HSE run on Cs2Ni3S4 (space group P63/mmc), Bi substituting for Ni, 1 in 12 (remark: doubtful: the run may have ended in a false, metastable or unconverged electronic or spin state) finished: computed max. energy gap near E_F = 0.906 eV, total spin moment m_s of the cell = 0.000 Bohr magnetons, largest local spin magnetic moment μ_spin = 0.000 Bohr magnetons
PET-MAD-S 1.6 (machine-learned potential) run on (100)-oriented Sc₄AsTe₃ surface (space group I4/mmm, no. 139), 11.4 Å thick finished: specific surface energy = 0.33 J/m²
GGA-PBEsol run on Ga₂Al₂PAs₃ (space group Amm2, no. 38), neutral arsenic vacancy (VAs) (site 1 of 2), 32 atoms per supercell, pure elements as reference finished: defect formation energy = 3.25 eV
r²SCAN run on VRu₄Si₃ (space group P4/mmm, no. 123), neutral ruthenium-on-vanadium antisite (Ru_V), 32 atoms per supercell, pure elements as reference finished: defect formation energy = 2.44 eV
r²SCAN run on (110)-oriented Hf₃TaFe₄ surface (space group P4/mmm, no. 123), 4.3 Å thick finished: specific surface energy = 2.18 J/m²
vdW-DF-cx run on Zr₂Pt₂TeS₂Se₅ (space group Pm, no. 6) (remark: doubtful: it includes the strain energy of another functional's geometry) finished: formation enthalpy = -0.87 eV per atom
r²SCAN run on (001)-oriented CuGaOS surface (space group P2₁/c, no. 14), 5.9 Å thick finished: specific surface energy = 0.69 J/m²
r²SCAN run on Sr₂CaZn₃Sn₄ (space group P4̄m2, no. 115), neutral strontium vacancy (VSr), 30 atoms per supercell, pure elements as reference finished: defect formation energy = 3.19 eV
HSE run on HfZr₅TiN₇ (space group Cm, no. 8), chlorine-on-nitrogen substitution (ClN) (site 2 of 7), 1 of 21 replaced (remark: doubtful: it includes the strain energy of another functional's geometry) finished: substitutional energy = 2.96 eV
r²SCAN+D3(BJ) run on (110)-oriented Y₅Te surface (space group P4/mmm, no. 123), 5.4 Å thick finished: WF = 3.10 eV
r²SCAN+SOC run on Ti₂NbPd (space group P4/mmm, no. 123) finished: D(E) averaged from about 0.4 eV below to about 0.4 eV above E_F = 0.944 states/eV per atom
GGA-PBEsol run on (101̄0)-oriented MnCo surface (space group P3̄m1, no. 164), 8.5 Å thick (remark: doubtful) finished: specific surface energy = 3.12 J/m²
PET-OMat-S (machine-learned potential) run on SrSbO₂Cl (space group Cmcm, no. 63), neutral antimony vacancy (VSb), 30 atoms per supercell, pure elements as reference finished: defect formation energy = 5.39 eV
r²SCAN run on In3TiSn2O6 (space group C2/m) finished: crystal density = 6.612 g/cm³, average nearest-neighbour interatomic distance = 2.111 Å, a-axis length = 5.714 Å, b lattice parameter = 9.687 Å, c = 6.850 Å, cell angle beta (conventional cell) = 106.0 °
DFT-LDA run on hexagonal YGaO₃ (space group P6₃cm, no. 185), cadmium-on-gallium substitution (CdGa), 1 of 6 replaced finished: total spin moment m_s of the cell = 1 Bohr magnetons, largest local spin magnetic moment μ_spin = 0.190 Bohr magnetons
r²SCAN run on Nb₁₄PtSn (space group Cmmm, no. 65), neutral platinum-on-niobium antisite (PtNb) (site 2 of 6), supercell of 32 atoms (remark: doubtful: the result may have an error that comes from the set-up or the analysis) finished: mean outward relaxation of the nearest neighbours around the defect = 0.020 Å